Computed values

r2SCAN on HSE06 geometries predicts that N on O's site next to Ta on Hf's site in monoclinic HfO2 (P21/c) (charge +1, spin 1/2, on the O site with 3 Hf at a mean 2.08 Å, about C1 symmetry, nucleus: O with 3 Hf at 2.05 to 2.13 Å, 2.79 Å from the atom with the most spin) (remark: this charge is never the stable one; the sign means little, as η is near 1) has a quadrupole coupling eQVzz/h of ¹⁷O of 0.61 MHz.

DD-PBE0 on HSE06 geometries gives a Si–Zn defect pair (Si_Al–Zn_Al) in alpha-alumina (R3̄c, no. 167) (charge -1, spin 1/2, about C1 symmetry, nucleus: O with 1 Si at 1.74 Å and 3 Al at 1.89 to 2.08 Å, 1.74 Å from the atom with the most spin) (remark: this charge is never the stable one; the sign means little, as η is near 1) a quadrupole coupling eQVzz/h of ¹⁷O of -3.03 MHz.

PBEsol on HSE06 geometries gives Ga on Si's site next to interstitial K in alpha-quartz SiO2 (P3221) (charge +1, spin 1/2, about C1 symmetry, nucleus: O with 1 Si at 1.62 Å, 1 Ga at 1.81 Å and 1 K at 2.77 Å, 2.47 Å from the atom with the most spin) (remark: HSE06, which gave the structure, may spread the hole too far; the sign means little, as η is near 1) a quadrupole coupling eQVzz/h of ¹⁷O of 4.62 MHz.

r2SCAN on HSE06 geometries predicts that a Co-for-Ga substitution (Co_Ga) in IGZO (P2/m, no. 10) (Ga and Zn ordered in rows, charge -1, spin 3/2, about Cs symmetry, nucleus: O with 1 Co at 2.02 Å and 3 In at 2.16 to 2.19 Å, 2.02 Å from the atom with the most spin) has a quadrupole coupling eQVzz/h of ¹⁷O of 0.49 MHz and a net spin on the atom (in its Voronoi cell) of 0.057 electrons.

PBEsol on HSE06 geometries predicts that Ga on Ti's site next to interstitial H in rutile TiO2 (P42/mnm) (charge -1, spin 1/2, about C1 symmetry, nucleus: O with 3 Ti at 1.86 to 2.04 Å, 2.04 Å from the atom with the most spin) (remark: the sign means little, as η is near 1) has a quadrupole coupling eQVzz/h of ¹⁷O of 1.04 MHz.

r2SCAN on HSE06 geometries predicts that a F–Hf defect pair (F_O–Hf_Y) in cubic yttrium oxide (Ia3̄, no. 206) (charge -1, spin 1/2, on the Y site with 6 O at a mean 2.28 Å, about C1 symmetry, nucleus: O with 4 Y at 2.23 to 2.28 Å, 4.06 Å from the atom with the most spin) has a quadrupole coupling eQVzz/h of ¹⁷O of -0.88 MHz and a net spin on the atom (in its Voronoi cell) of 0.060 electrons.

r2SCAN on HSE06 geometries predicts that a N–H defect pair (N_O–Hᵢ) in α-quartz germanium dioxide (charge +1, spin 1/2, about C1 symmetry, nucleus: O with 2 Ge at 1.74 to 1.75 Å, 3.16 Å from the atom with the most spin) has a quadrupole coupling eQVzz/h of ¹⁷O of -7.04 MHz and a net spin on the atom (in its Voronoi cell) of 0.016 electrons.

HSE06 predicts that a F–F defect pair (F_O–F_O) in magnesium oxide (Fm3̄m, no. 225) (charge +1, spin 1/2, about D2h symmetry, nucleus: O with 6 Mg at 2.09 to 2.12 Å, 3.64 Å from the atom with the most spin, mean of 8 alike) (remark: this charge is never the stable one; the sign means little, as η is near 1) has a quadrupole coupling eQVzz/h of ¹⁷O of -0.19 MHz and a field-gradient asymmetry η of 0.94.

r2SCAN on HSE06 geometries predicts that a W–vacancy defect pair (W_Hf–V_O) in HZO (Pc, no. 7) (polar orthorhombic phase, Hf and Zr in alternate (001) planes, charge +1, spin 1/2, on the O site with 2 Hf and 2 Zr at a mean 2.19 Å, about C1 symmetry, nucleus: O with 1 W at 2.03 Å, 1 Zr at 2.11 Å and 1 Hf at 2.12 Å, 2.03 Å from the atom with the most spin) has a quadrupole coupling eQVzz/h of ¹⁷O of -2.61 MHz and a net spin on the atom (in its Voronoi cell) of 0.016 electrons.

r2SCAN on HSE06 geometries gives a F–Y defect pair (F_O–Y_Zr) in monoclinic zirconia (charge +1, spin 1/2, on the O site with 3 Zr at a mean 2.09 Å, about C1 symmetry, nucleus: O with 2 Zr at 2.16 to 2.18 Å and 1 Y at 2.40 Å, with the most spin) a quadrupole coupling eQVzz/h of ¹⁷O of -12.1 MHz and a net spin on the atom (in its Voronoi cell) of 0.680 electrons.

r2SCAN on HSE06 geometries predicts that a Cu–Ga defect pair (Cu_Zn–Ga_Zn) in zincite (zinc oxide) (charge +1, spin 1/2, about C1 symmetry, nucleus: O with 1 Cu at 1.92 Å and 3 Zn at 1.95 to 2.00 Å, 1.92 Å from the atom with the most spin) has a quadrupole coupling eQVzz/h of ¹⁷O of -1.19 MHz and a net spin on the atom (in its Voronoi cell) of 0.072 electrons.

r2SCAN on HSE06 geometries gives a Ni-for-Sn substitution (Ni_Sn) in rutile tin dioxide (charge -1, spin 3/2, about D2h symmetry, nucleus: O with 1 Ni at 2.01 Å and 2 Sn at 2.05 Å, 2.01 Å from the atom with the most spin, mean of 2 alike) (remark: the ground state is unsure) a quadrupole coupling eQVzz/h of ¹⁷O of 5.40 MHz and a net spin on the atom (in its Voronoi cell) of 0.157 electrons.

PBEsol on HSE06 geometries predicts that a C interstitial (Cᵢ) in beta-gallium oxide (C2/m, no. 12) (charge +1, spin 1/2, about C1 symmetry, nucleus: O with 1 C at 1.34 Å and 2 Ga at 1.93 to 2.05 Å, 1.34 Å from the atom with the most spin) (remark: this charge is never the stable one; the sign means little, as η is near 1) has a quadrupole coupling eQVzz/h of ¹⁷O of 7.12 MHz.

r2SCAN on HSE06 geometries predicts that an Al–Ti defect pair (Al_Si–Ti_Hf) in hafnon (hafnium silicate) (charge +1, spin 1, about C1 symmetry, nucleus: O with 1 Al at 1.80 Å and 2 Hf at 2.20 to 2.36 Å, with the most spin) has a quadrupole coupling eQVzz/h of ¹⁷O of -11.3 MHz and a net spin on the atom (in its Voronoi cell) of 0.684 electrons.

r2SCAN on HSE06 geometries predicts that a La–La defect pair (La_Zr–La_Zr) in zirconium silicate (I4₁/amd, no. 141) (charge +2, spin 2, about C2 symmetry, nucleus: O with 1 Si at 1.66 Å, 1 Zr at 2.15 Å and 1 La at 2.73 Å, 5.14 Å from the atom with the most spin, mean of 2 alike) (remark: the defect's images may have set the spin's place) has a quadrupole coupling eQVzz/h of ¹⁷O of -6.66 MHz and a net spin on the atom (in its Voronoi cell) of 0.436 electrons.

r2SCAN on HSE06 geometries gives a Mg–Si defect pair (Mg_In–Si_In) in bixbyite indium oxide (Ia3̄, no. 206) (charge +1, spin 1/2, on the In site with 6 O at a mean 2.18 Å and the In site with 6 O at a mean 2.19 Å, about C1 symmetry, nucleus: O with 4 In at 2.13 to 2.23 Å, 2.67 Å from the atom with the most spin) (remark: a lower, rearranged state exists) a quadrupole coupling eQVzz/h of ¹⁷O of 0.50 MHz and a net spin on the atom (in its Voronoi cell) of 0.055 electrons.

r2SCAN on HSE06 geometries gives a F–vacancy defect pair (F_O–V_La) in A-type lanthanum oxide (charge -3, spin 1/2, on the O site with 4 La at a mean 2.39 Å, about Cs symmetry, nucleus: O with 4 La at 2.33 to 2.43 Å, 2.43 Å from the atom with the most spin, mean of 2 alike) a quadrupole coupling eQVzz/h of ¹⁷O of 0.92 MHz and a net spin on the atom (in its Voronoi cell) of 0.065 electrons.